First-principles data

When gaseous CuF2 (name: copper difluoride) is calculated with binary-encounter-Bethe (BEB) theory on G0W0 levels//ωB97X-D3(BJ) (remark: not checked against measurements), the total electron-impact ionization cross section at 15 eV is 0.118 Å², the total electron-impact ionization cross section at 20 eV is 1.04 Å², the total electron-impact ionization cross section at 30 eV is 2.64 Å², the total electron-impact ionization cross section at 50 eV is 4.37 Å², the total electron-impact ionization cross section at 70 eV is 5.15 Å² and the total electron-impact ionization cross section at 100 eV is 5.59 Å².
We ran binary-encounter-Bethe (BEB) theory on Hartree-Fock orbitals with an ωB97M-V threshold on gaseous CuHF (name: fluorohydridocopper) (remark: not checked against measurements) and found that its total electron-impact ionization cross section at 15 eV is 0.457 Å², its total electron-impact ionization cross section at 20 eV is 1.33 Å², its total electron-impact ionization cross section at 30 eV is 2.73 Å², its total electron-impact ionization cross section at 50 eV is 4.03 Å², its total electron-impact ionization cross section at 70 eV is 4.51 Å² and its total electron-impact ionization cross section at 100 eV is 4.67 Å².
We ran binary-encounter-Bethe (BEB) theory on Hartree-Fock orbitals with an ωB97M-V threshold on gaseous FNO2 (name: nitryl fluoride) (remark: not checked against measurements) and found that its total electron-impact ionization cross section at 15 eV is 0.0658 Å².
We ran binary-encounter-Bethe (BEB) theory on Hartree-Fock orbitals with an ωB97M-V threshold on gaseous TaF5(OH2) (name: aquapentafluorotantalum) (remark: not checked against measurements) and found that its total electron-impact ionization cross section at 15 eV is 0.0260 Å² and its total electron-impact ionization cross section at 20 eV is 0.656 Å².
When gaseous MnO3 (name: manganese trioxide) is calculated with binary-encounter-Bethe (BEB) theory on G0W0 levels//ωB97X-D3(BJ) (remark: not checked against measurements), the total electron-impact ionization cross section at 15 eV is 0.410 Å², the total electron-impact ionization cross section at 20 eV is 1.84 Å², the total electron-impact ionization cross section at 30 eV is 4.04 Å², the total electron-impact ionization cross section at 50 eV is 6.35 Å², the total electron-impact ionization cross section at 70 eV is 7.22 Å² and the total electron-impact ionization cross section at 100 eV is 7.59 Å².
We ran binary-encounter-Bethe (BEB) theory on G0W0 levels//ωB97X-D3(BJ) on gaseous SnF3(OH) (name: trifluoro(hydroxo)tin) (remark: not checked against measurements) and found that its total electron-impact ionization cross section at 15 eV is 0.0931 Å², its total electron-impact ionization cross section at 20 eV is 1.38 Å², its total electron-impact ionization cross section at 30 eV is 3.99 Å², its total electron-impact ionization cross section at 50 eV is 6.73 Å², its total electron-impact ionization cross section at 70 eV is 7.83 Å² and its total electron-impact ionization cross section at 100 eV is 8.27 Å².
When gaseous NiF2 (name: nickel difluoride) is calculated with binary-encounter-Bethe (BEB) theory on G0W0 levels//ωB97X-D3(BJ) (remark: not checked against measurements), the total electron-impact ionization cross section at 15 eV is 0.110 Å², the total electron-impact ionization cross section at 20 eV is 1.04 Å², the total electron-impact ionization cross section at 30 eV is 2.63 Å², the total electron-impact ionization cross section at 50 eV is 4.36 Å², the total electron-impact ionization cross section at 70 eV is 5.14 Å² and the total electron-impact ionization cross section at 100 eV is 5.59 Å².
When gaseous HfF4(OH2) (name: aquatetrafluorohafnium) is calculated with binary-encounter-Bethe (BEB) theory on G0W0 levels//ωB97X-D3(BJ) (remark: not checked against measurements), the total electron-impact ionization cross section at 15 eV is 0.0720 Å², the total electron-impact ionization cross section at 20 eV is 1.83 Å², the total electron-impact ionization cross section at 30 eV is 5.05 Å², the total electron-impact ionization cross section at 50 eV is 8.52 Å², the total electron-impact ionization cross section at 70 eV is 10.0 Å² and the total electron-impact ionization cross section at 100 eV is 10.7 Å².
We ran binary-encounter-Bethe (BEB) theory on G0W0 levels//ωB97X-D3(BJ) on gaseous InF2(OH) (name: difluoro(hydroxo)indium) (remark: not checked against measurements) and found that its total electron-impact ionization cross section at 15 eV is 0.324 Å², its total electron-impact ionization cross section at 20 eV is 1.74 Å², its total electron-impact ionization cross section at 30 eV is 4.06 Å², its total electron-impact ionization cross section at 50 eV is 6.76 Å², its total electron-impact ionization cross section at 70 eV is 7.86 Å² and its total electron-impact ionization cross section at 100 eV is 8.33 Å².